First-principles data

When SnMgBr6 (#148) is calculated with r2SCAN, the elastic stiffness c33 is 58.10 GPa, the elastic stiffness c44 is 19.89 GPa, the v_L (polycrystal) is 3.259 km/s, the transverse sound velocity v_t of the polycrystalline aggregate is 1.920 km/s and the Θ_D (elastic) is 206.7 K.
When SrMgPF (P4/nmm) is calculated with r2SCAN+rVV10, the elastic stiffness c33 is 81.87 GPa, the elastic stiffness c44 is 32.35 GPa, the Poisson's ratio (Hill) is 0.248, the v_L (polycrystal) is 5.571 km/s, the transverse sound velocity v_t of the polycrystalline aggregate is 3.226 km/s and the Θ_D (elastic) is 395.6 K.
We ran HSE06 on Al4NiCo2 (#166) and found that its elastic stiffness c33 is 279.5 GPa, its elastic stiffness c44 is 100.8 GPa, its Poisson's ratio (Hill) is 0.236, its v_L (polycrystal) is 7.482 km/s, its transverse sound velocity v_t of the polycrystalline aggregate is 4.398 km/s and its Θ_D (elastic) is 624.4 K.
When Hf4GaGeSi2 (P-6m2) is calculated with r2SCAN, the elastic stiffness c33 is 191.3 GPa, the elastic stiffness c44 is 95.42 GPa, the Poisson's ratio (Hill) is 0.340, the v_L (polycrystal) is 4.180 km/s, the transverse sound velocity v_t of the polycrystalline aggregate is 2.060 km/s and the Θ_D (elastic) is 254.4 K.
When SnNi2La2SiP2 (#99) is calculated with r2SCAN, the elastic stiffness c33 is 123.9 GPa, the elastic stiffness c44 is 24.44 GPa, the Poisson's ratio (Hill) is 0.304, the v_L (polycrystal) is 4.654 km/s, the transverse sound velocity v_t of the polycrystalline aggregate is 2.471 km/s and the Θ_D (elastic) is 298.5 K.
When MgPd6Ga (P4/mmm) is calculated with PBEsol, the elastic stiffness c33 is 202.4 GPa, the elastic stiffness c44 is 75.49 GPa, the Poisson's ratio (Hill) is 0.376, the v_L (polycrystal) is 4.688 km/s, the transverse sound velocity v_t of the polycrystalline aggregate is 2.091 km/s and the Θ_D (elastic) is 287.1 K.
We ran PBEsol on Ba5As2OTe (#123) (with the lattice vectors of Ba5Sb2OTe) and found that its elastic stiffness c33 is 47.45 GPa, its elastic stiffness c44 is 16.03 GPa, its Poisson's ratio (Hill) is 0.227, its v_L (polycrystal) is 3.296 km/s, its transverse sound velocity v_t of the polycrystalline aggregate is 1.958 km/s and its Θ_D (elastic) is 193.5 K.
When Re7V (#123) (with the lattice vectors of VW7) is calculated with PBEsol, the elastic stiffness c33 is 358.9 GPa, the elastic stiffness c44 is 138.7 GPa, the Poisson's ratio (Hill) is 0.332, the v_L (polycrystal) is 4.743 km/s, the transverse sound velocity v_t of the polycrystalline aggregate is 2.379 km/s and the Θ_D (elastic) is 319.7 K.